hybrid DFT (HSE06) gives La1 Si2 Ta2 (I4/mmm) a theoretical band gap of 0.00 eV.